CrPd5P (P4/mmm, tetragonal) / DFT-r2SCAN / density of electronic states g(E) within roughly 0.4 eV on either side of the Fermi level: 0.625 states/eV per atom / spin polarization P close to the Fermi level: 65.41 % / maximum local spin moment: 3.620 Bohr magnetons
KIBr2 (R-3m, rhombohedral), tellurium replacing bromine, 1 in 14 / PBEsol+D3(BJ) / net spin magnetization integrated over the cell: 1 Bohr magnetons / maximum local spin moment: 0.295 Bohr magnetons
V2AlC MAX phase (P63/mmc) / BLYP / density of electronic states g(E) within roughly 0.4 eV on either side of the Fermi level: 0.560 states/eV per atom
YScAlN3 (P3m1, trigonal), zinc replacing aluminum (site 1 of 2), 1 in 8 / DFT-r2SCAN (remark: doubtful: the moment doesn't fit the electron count, so bands are partly filled on this k-mesh) / computed widest band gap in the vicinity of the Fermi level: 0.482 eV / computed E_LUMO − E_HOMO: 0.000 eV
ordered AlP0.4Sb0.6 (I-4m2, tetragonal) / DFT-r2SCAN / computed direct band gap: 1.035 eV
Sn3GeSe4 (Pm), Cu substituting for Ge, 1 in 4 / DFT (LDA) / computed widest band gap in the vicinity of the Fermi level: 0.452 eV / computed E_LUMO − E_HOMO: 0.000 eV
Nb3Mo (Fm-3m, cubic), vanadium replacing molybdenum, 1 in 8 / DFT-HSE06 / density of electronic states g(E) within roughly 0.4 eV on either side of the Fermi level: 0.954 states/eV per atom
Ba2CrO3F (P4/nmm, tetragonal), (100) surface, 9.8 Å film / PBEsol+DMFT / largest lasting magnetic moment of any d shell in the paramagnetic regime: 2.913 Bohr magnetons / largest instantaneous d-electron local moment: 3.044 Bohr magnetons
Zr2AuC (Cmcm, orthorhombic), (001) surface, 7.0 Å film / DFT-r2SCAN / E_surf: 1.7 J m-2
VPt3S8 (P-3m1), Fe substituting for Pt (site 1 of 2), 1 in 9 / DFT-HSE06 / density of electronic states g(E) within roughly 0.4 eV on either side of the Fermi level: 0.165 states/eV per atom / spin polarization P close to the Fermi level: 22.20 % / net spin magnetization integrated over the cell: 4 Bohr magnetons / maximum local spin moment: 1.197 Bohr magnetons
Cr2AlB2 (Cmmm, orthorhombic), vanadium replacing chromium, 25% V / DFT (LDA) / density of electronic states g(E) within roughly 0.4 eV on either side of the Fermi level: 0.680 states/eV per atom
calcium tellurate (Pbcn, orthorhombic), copper replacing calcium, 1 in 8 / DFT-HSE06 (remark: doubtful) / computed widest band gap in the vicinity of the Fermi level: 3.352 eV
YCoSi (P4/nmm, tetragonal) / DFT (LDA) (remark: doubtful: it includes the strain energy of another functional's geometry) / formation enthalpy: -0.8 eV per atom
PtZnIn (F-43m, cubic), (110) surface, 6.5 Å film / TM / work function Φ: 4.3 eV
YAgSeTe (Cmm2, orthorhombic), neutral selenium-on-silver antisite, 32-atom cell, from the pure elements / DFT-HSE06 (remark: doubtful: it includes the strain energy of another functional's geometry) / E_f: 1.7 eV
Sc3CuZnCd2Si2 (Amm2, orthorhombic) / DFT-PBEsol / V/N: 17 Å^3/atom